Simulation summary

HSE06 gives the (10-10) surface of Sc2InN3 [P-3m1] (8.4 Å film) an ionization potential of 4.0 eV. rSCAN predicts that a free-standing 2D crystal of rhombohedral Hf₃SSe₅ [R3] (2 ML) has an ionization potential of 6.0 eV. PBE predicts that the (100) face of orthorhombic ordered Hf₀.₅Ti₀.₅O₂ [Pmn2₁] (5.9 Å thick) has an ionization potential of 7.6 eV. LDA predicts that a sheet of PbBr2 [Cmce] (1 layer) has an ionization potential of 7.1 eV. r2SCAN gives the (10-10) face of wurtzite silicon carbide (H-terminated 10.7 Å slab) an ionization potential of 5.2 eV. r2SCAN predicts that the (11-20) face of trigonal MnZnS₂ [P3m1] (3.8 Å thick) (remark: not the ground state) has an ionization potential of 5.7 eV. HSEsol predicts that a thin film exposing the (110) face of ordered Sc₀.₅Al₀.₅N (approximately 8 Å thick, {100} in cubic notation, with lutetium replacing the outermost scandium) has an ionization potential of 3.1 eV. PBEsol predicts that the (001) face of monoclinic ordered Zr₀.₅Ti₀.₅O₂ [C2/m] (6.5 Å thick) has an ionization potential of 8.4 eV. PBE0 gives a free-standing 2D crystal of monoclinic SnSSe [P2/m] (2 ML) an ionization potential of 7.0 eV. PBE gives Hf_{Sn} in a sheet of TiSn₂S₆ (substitution level 1/6) (remark: doubtful: the cells may differ in a second way, such as a distortion that only some of them made, so their differences needn't come from the stated change) an ionization potential of 6.5 eV. PBE predicts that the (11-20) face of trigonal GaAlNP [P3m1] (3.5 Å thick) has an ionization potential of 5.7 eV. PBE+D3(BJ) predicts that a free-standing 2D crystal of epsilon-indium monoselenide [P-6m2] (2 ML) has an ionization potential of 5.6 eV.